{"compound": "amorphous InGaZnO₄ with a low mass density of 5.24 g cm⁻³", "system": "Zn atom (bonded to 4 O; 3.64 Å from the defect) at interstitial H (charge +1; as a hydroxyl; nearest metals In at 2.6 Å, In at 2.7 Å, In at 2.7 Å, Zn at 2.7 Å and Zn at 3.6 Å)", "method": "LAK on r2SCAN geometries", "remark": "such values missed their lab check; a learned potential made the glass; the sign means little, as η is near 1", "C_Q (e²qQ/h) of ⁶⁷Zn [MHz]": 24.6}
{"compound": "As_Si substitution at the CSL Σ5 (210)[001] symmetric tilt boundary in CaF2-structured NiSi₂", "system": "substitutional at a Si site 1.3 Å from the GB plane, one solute per 1.30 nm²", "method": "DFT-r2SCAN", "remark": "not checked against measurements", "E_seg vs. substitutional solute in bulk NiSi₂ (E_seg < 0: segregation favored) [eV]": -0.45}
{"compound": "gaseous RuCl(OH)⁺", "system": "quartet, cation of: chloro(hydroxo)ruthenium", "method": "ωB97M-V//ωB97X-D3(BJ)", "spin-state splitting E_sextet − E_quartet (no ZPE) [eV]": 0.41}
{"compound": "Ag on free-standing 1L h-BN with a V_B under +2% biaxial strain (tensile)", "system": "at the saddle point for penetration through the sheet", "method": "r2SCAN+rVV10", "deformation energy of the sheet [eV]": 1.11}
{"compound": "low quartz (SiO₂)", "system": "(Cuᵢ + N_O) complex, charge -1, spin 1/2, about C1 symmetry, nucleus: O with 2 Si at 1.60 to 1.74 Å and 1 Cu at 2.36 Å, 2.36 Å from the atom with the most spin", "method": "r2SCAN on HSE06 geometries", "remark": "this charge is never the stable one", "¹⁷O NQCC [MHz]": -4.15, "Voronoi spin population of the atom [electrons]": 0.172}
{"compound": "the aqueous cleavage of the Si-H bond of SiF3-H by OH⁻", "system": "3 further explicit waters, etchant at 1 mol/L, associative path", "method": "PBE0-D3(BJ)/SMD//B3LYP-D4", "remark": "this method missed its lab check; no saddle was found, so a constrained structure stands in for it", "Gibbs free energy of the first transition state (Si-O bond formation and H transfer) relative to the separated reactants at 25 °C [kJ mol⁻¹]": 34.3}
{"compound": "gas-phase ion-pair formation e⁻ + EtCOMe → CH3CHC(O)CH3⁺ (rearranged) + H⁻ + e⁻", "system": "parent molecule: 2-butanone", "method": "ωB97M-V//ωB97X-D3(BJ)", "remark": "not checked against measurements", "minimum energy thermochemically required for the reaction at 0 K [eV]": 9.96}
{"compound": "Mn substituting for Al at the coincidence interface of Al3Sc(111) with O-terminated α-quartz SiO2(0001)", "system": "one solute atom per 0.87 nm², matched at 3:4 surface cells, rotated by 30°, SiO2 strained by 1.7% and 1.7%", "method": "DFT-r2SCAN", "remark": "not checked against measurements; an idealized interface, with no sites tried inside the SiO2; the partner has distorted; a lower structure may exist", "solute binding energy at the most stable site relative to a substitutional site in bulk Al₃Sc, negative if bound [eV]": -0.19}
{"compound": "solid MgF₂", "space_group": "P42/mnm", "system": "etch reaction MgF2(s) + 2 PMe3(g) → MgF2(PMe3)2(g)", "method": "rev-vdW-DF2//r2SCAN+rVV10", "remark": "only r2SCAN+rVV10 has a lab check's verdict", "net reaction energy per atom removed [eV]": 2.09}
{"compound": "tetragonal rutile SnO₂", "system": "Al_Sn defect, minimum-energy configuration at every charge state", "method": "DFT-HSE06", "remark": "not checked against measurements", "relaxation volume in charge state 0 [Å^3]": -6.8}
{"compound": "a free-standing (011) film of 8 cation layers cut from polar orthorhombic (Pca21) Hf0.5Zr0.5O2", "system": "polar axis c, Hf and Zr in alternate planes, at +3% biaxial strain, with 1 × (OH⁻ added on the positive face and H⁺ added on the negative face) per 40 Å² cell", "method": "r2SCAN+rVV10", "remark": "not checked against measurements", "surface energy σ (mean of both faces, relative to the equally strained crystal and free H2O at 0 K) [J/m2]": 1.4, "energy relative to the bulk monoclinic (P21/c) phase without strain and free H2O at 0 K [meV per cation]": 540.5, "energy of the equally strained parent crystal relative to the unstrained bulk monoclinic (P21/c) phase [meV per cation]": 103.9}
{"compound": "amorphous indium gallium oxide with an atomic In:Ga ratio of 1:2", "system": "Ga atom (bonded to 4 O; to 5 O without the defect; 3.83 Å from the defect) at interstitial H (charge -1; as a hydroxyl; nearest metals Ga at 2.5 Å, In at 2.6 Å, Ga at 2.7 Å, In at 2.7 Å and In at 3.5 Å)", "method": "LAK on r2SCAN geometries", "remark": "such values missed their lab check; a learned potential made the glass; metals trap two of the electrons, and in HSE06 such forms are almost never as stable as charge +1; includes a lasting rearrangement of the glass", "C_Q (e²qQ/h) of ⁷¹Ga [MHz]": 32.6}
{"compound": "aminated m-HfO₂(001) surface with bridging NH₂ and bridging OH coverages of 3.8 and 3.8 nm⁻², respectively", "system": "Hf atom (in C6H18HfN3; bonded to 3 N, and to N and 2 O of the surface) of the adsorbed product of the step N-H* + Hf(NMe2)4 → N-Hf(NMe2)3* + HNMe2, at a coverage of 0.95/nm²", "method": "r2SCAN ΔSCF on r2SCAN+rVV10 geometries", "remark": "its lab check passed, but had no case like this; the surface is metastable, as it has a lower form; its calibration, in a metal, may not carry over; the product may have lower forms; less sure for a transition metal in a compound", "Hf 4f7/2 XPS binding energy referred to the vacuum level of the surface before adsorption and calibrated to a single measured peak [eV]": 19.86}
{"compound": "wurtzite ZnO", "space_group": "P63mc", "system": "Al migration by the vacancy mechanism, path: the lowest for long-range travel within one plane, on Zn's site, paired with a vacancy of Zn, charge -1", "method": "DFT-r2SCAN", "remark": "not checked against measurements", "migration energy [eV]": 1.87}
{"compound": "neodymium-doped ZrO₂ in the polar Pca2_1 phase, Nd on 6.25% of cation sites with compensating V_O on 1.56% of O sites", "system": "one Zr₃₀Nd₂O₆₃ quasi-random supercell as a single-domain (111) film, equibiaxial strain of 0%, Voigt axes set with 1 on the long axis and 3 on the polarization vector counted from the fluorite structure", "method": "DFT-r2SCAN", "remark": "not checked against measurements", "substrate-clamped piezoelectric constant d33,f in the out-of-plane direction [pm/V]": -3.11}
{"compound": "Ru(acac)3 adsorbed on Ru(0001) precovered with 3.8 NH per nm²", "system": "1.59 nm² cell, acac: acetylacetonate", "method": "rev-vdW-DF2", "remark": "this method missed its lab check on clean surfaces", "E_ads (negative if bound) [eV]": -2.22, "E_ads − E_ads(clean surface), positive if weaker [eV]": 0.93}
{"compound": "gas-phase reaction ZrCl(OMe)3 → Zr(OMe)3 + Cl", "method": "a collision-limit estimate on CCSD(T)//PBE0-D3(BJ)", "remark": "not checked against measurements", "upper limit of log10 k∞ (k∞ in s⁻¹) at 200 °C": -36.9, "upper limit of log10 k∞ (k∞ in s⁻¹) at 300 °C": -27.3, "upper limit of log10 k∞ (k∞ in s⁻¹) at 400 °C": -20.6}
{"compound": "gaseous RuH2Cl", "system": "name: chlorodihydridoruthenium", "method": "ωB97M-V//ωB97X-D3(BJ)", "remark": "not checked against measurements", "vertical photodetachment energy of the anion [eV]": 2.51}
{"compound": "the gas-phase reaction [SnCl4]2 → 2 SnCl4", "method": "r2SCAN-D4//PBE0-D3(BJ)", "remark": "the dimer is a loose pair", "enthalpy change of dissociation at 298 K [kJ mol⁻¹]": 11.5}
{"compound": "amorphous Al₂O₃ with 7.2×10¹⁴ OH/cm²", "system": "tetrakis(dimethylamido)hafnium adsorbed on a full inhibitor layer of butylphosphonic acid (bound by BuPO3H2 + OH* → PC4H10O3* + H2O; 5.4 per nm²), 1.11 nm² slab cell, gas phase at 10 Pa", "method": "transition-state theory on HSE06-D3(BJ)//r2SCAN+rVV10", "remark": "not checked against measurements; one patch of a glass that a learned potential made; the reference layer relaxed to a lower form; the slab has a lower form; with estimated vibrations", "lg θeq for molecular adsorption at 250 °C, with no reactions considered": -9.7}
{"compound": "zinc-blende Si₀.₅Ge₀.₅", "system": "N_Si defect, ordered alloy, total magnetic moment 0 μB for q = +1 and 1 μB for q = 0", "method": "DFT-HSE06", "remark": "such values missed their lab check", "0 K emission peak width (FWHM) for capture of a CBM electron by the +1 charge state [eV]": 0.08, "PL band width W(0 K) for hole capture by the 0 state [eV]": 0.08}
{"compound": "In-Ga-Zn oxide (amorphous, 5:1:3 metal atomic ratio)", "system": "O atom (bonded to 2 In, 1 Ga and 1 Zn; 3.32 Å from the defect) at an O vacancy holding two H (charge +2; as one H on metal and a hydroxyl; the missing O was bonded to 3 In and 1 Zn; nearest metals In at 2.1 Å, In at 2.1 Å, In at 2.6 Å, Zn at 2.7 Å and In at 3.6 Å)", "method": "HSE06 on r2SCAN geometries", "remark": "such values missed their lab check; a learned potential made the glass; includes a lasting rearrangement of the glass", "electric quadrupole coupling constant C_Q of the O-17 nucleus [MHz]": 1.42}
{"compound": "unpassivated silicon (100) in the p(2×2) tilted-dimer structure", "system": "O atom (bonded to H and C, and to Si of the surface) of intact adsorbed iPrOH, at a coverage of 0.85/nm²", "method": "r2SCAN on r2SCAN+rVV10 geometries", "Bader charge on O in the ground state [e]": -1.30, "Q_Bader of O (final state, incl. core-hole charge) [e]": -0.87, "Bader electrons gained by the adsorbate upon core-hole creation (overestimates the charge transfer)": 0.23}
{"compound": "N2H4 adsorbed on TiN(111), with a full layer of O in the places of the next N, and H on one O in three", "system": "coverage 1.08 per nm², intact", "method": "r2SCAN+rVV10", "remark": "an idealized termination; at best metastable, as a reacted form is lower in r2SCAN+rVV10", "energy cost of deforming the surface to its adsorbed geometry [eV]": 0.35, "distortion energy of the adsorbate, E_dist,ads [eV]": 0.01, "E_int between the deformed adsorbate and surface [eV]": -1.25, "nonlocal dispersion contribution to the adsorption energy [eV]": -0.19, "ΔE_ZPE on adsorption [eV]": 0.09, "harmonic wavenumber of the highest-frequency adsorbate mode [1/cm]": 3549}
{"compound": "amorphous form of In₂O₃", "system": "In atom (bonded to 6 O; 3.74 Å from the defect) at an O vacancy holding two H (charge +2; as one H on metal and a hydroxyl; the missing O was bonded to 4 In; nearest metals In at 1.9 Å, In at 2.2 Å, In at 2.3 Å, In at 2.5 Å and In at 3.7 Å)", "method": "DFT-r2SCAN", "remark": "such values missed their lab check, which had only other elements; a learned potential made the glass", "C_Q(¹¹⁵In) [MHz]": -134, "EFG asymmetry parameter η": 0.26}
{"compound": "the reactant complex of the gas-phase reaction Al(CH3)3 + cyclo[OSiH2OSiH2OSiH2] → Al(OSiH2OSiH2OSiH2CH3)(CH3)2", "system": "singlet; second reactant: a molecular model of a siloxane ring of three Si; surface modeled: silica", "method": "PW6B95-D3(BJ)//ωB97X-D3(BJ)", "remark": "not checked against measurements", "enthalpy relative to the separated reactants at 298 K [kJ mol⁻¹]": -60.9}
{"compound": "amorphous Si3N4 with 4.3 NH2 and 4.3 NH per nm²", "system": "tetrakis(dimethylamido)hafnium adsorbed on a full inhibitor layer of HCOOH (bound by HCOOH + NH2* → CHO2* + NH3; 4.3 per nm²), less one molecule per cell,, 1.16 nm² cell", "method": "rev-vdW-DF2//r2SCAN+rVV10", "remark": "not checked against measurements; one patch of a glass that a learned potential made; the slab has a lower form", "molecular adsorption energy (negative if bound) [eV]": -0.94}
{"compound": "the Σ19 (32-50) twin boundary in WC-type MoP", "method": "LAK + Landauer transport", "remark": "the same calculation in r2SCAN missed its lab check on pure metals' clean boundaries", "RA product [fΩ m²]": 2.88, "mean electron reflection probability [%]": 62.7, "Landauer conductance per unit area [×10¹⁵ S/m²]": 0.2180}
{"compound": "ZrSi", "space_group": "Cmcm", "system": "Zrᵢ defect", "method": "DFT-PBEsol", "remark": "the same calculation in r2SCAN missed its lab check on diffusion in compounds; its lowest form is Zr on Si's site plus Si interstitial; a lower path may exist", "migration energy along a [eV]": 1.35, "activation energy for diffusion along a (formation + migration), stoichiometric crystal at 300 °C [eV]": 9.34, "activation energy for a-axis migration, measured from the lowest-lying metastable configuration on the path [eV]": 0.49, "migration barrier along b [eV]": 1.52, "E_f + Em for diffusion along [010], stoichiometric crystal at 300 °C [eV]": 9.52, "b-direction migration barrier Em (reference: lowest metastable intermediate on the path) [eV]": 0.67}
{"compound": "lanthanum-doped HfO₂ in the polar Pca2_1 phase, La on 12.5% of cation sites with compensating V_O on 3.12% of O sites", "system": "at zero stress, single quasirandom Hf₂₈La₄O₆₂ supercell without domain walls, tensor axes: 1 long axis, 3 along P (P = 0 in fluorite)", "method": "DFT-HSE06", "remark": "not checked against measurements; the polar phase is strongly distorted", "33 component of the piezoelectric strain tensor d [pm/V]": 2.9, "31 component of the piezoelectric strain tensor d [pm/V]": -6.0, "32 component of the piezoelectric strain tensor d [pm/V]": -3.2, "15 component of the piezoelectric strain tensor d [pm/V]": -4.1, "24 component of the piezoelectric strain tensor d [pm/V]": 9.9, "piezoelectric strain coefficient d33,f of a laterally clamped film, along c [pm/V]": 0.16}
{"compound": "SiFI3 adsorbed on Si/Ti-terminated Ti5Si3(0001)", "method": "optB88-vdW//rev-vdW-DF2", "remark": "the same calculation in rev-vdW-DF2 missed its lab check on binding energies; some starts fell apart, so it may be short-lived", "adsorption free energy in the harmonic approximation at 200 °C and 10 Pa [eV]": -0.76, "adsorption free energy in the harmonic approximation at 300 °C and 10 Pa [eV]": -0.52, "adsorption free energy in the harmonic approximation at 400 °C and 10 Pa [eV]": -0.27}
{"compound": "amorphous HfSiO4", "system": "reaction Si-O + H2 → Si-H + H-O of one molecule with one Si-O bond, mean over 3 typical bonds", "method": "PBE0-D3(BJ) on r2SCAN+rVV10 geometries", "remark": "barely checked against measurements; a learned potential made the glass; probably about 0.2 eV too low, to judge by coupled cluster on molecules; the search is unsure in glasses with a metal; at some sites the attacked bond doesn't fully break; at some sites a higher saddle may lie on the way", "saddle-point energy (isolated molecule + pristine glass taken as zero) [eV]": 2.55, "ETS − E(lowest state of the molecule beside the bond) [eV]": 2.65}